[TM] Cd4MgZnS6 (P1, No. 1) (remark: doubtful: it includes the strain energy of another functional's geometry): enthalpy of mixing ΔH_mix from the Cc end members Cd2MgS3 and Cd2ZnS3 = 1.227 meV/atom